Computed values

Zr₆AuBi intermetallic (Pm3̄, cubic) by r²SCAN -> shear elastic modulus 60.2 GPa, Young's modulus 153 GPa, Poisson ratio (ν) 0.27, calculated density 9.03 g cm⁻³, bulk modulus (K) 112 GPa, universal elastic anisotropy (AU) 0.17
Ca2Cu2HfS5 (C2/m) by r²SCAN -> shear elastic modulus 32.7 GPa, Young's modulus 84.0 GPa, Poisson ratio (ν) 0.28, calculated density 4.70 g cm⁻³, bulk modulus (K) 62.1 GPa, universal elastic anisotropy (AU) 0.98
YNi₂Zn₄ intermetallic (P4₂/mnm, tetragonal) by r²SCAN -> shear elastic modulus 38.5 GPa, Young's modulus 104 GPa, Poisson ratio (ν) 0.35, calculated density 7.43 g cm⁻³, bulk modulus (K) 113 GPa, universal elastic anisotropy (AU) 0.49
Ba₃H₂As₄O₁₄ (C2/c, monoclinic) by r²SCAN -> shear elastic modulus 22.2 GPa, Young's modulus 57.0 GPa, Poisson ratio (ν) 0.28, calculated density 4.48 g cm⁻³, bulk modulus (K) 42.4 GPa, universal elastic anisotropy (AU) 0.51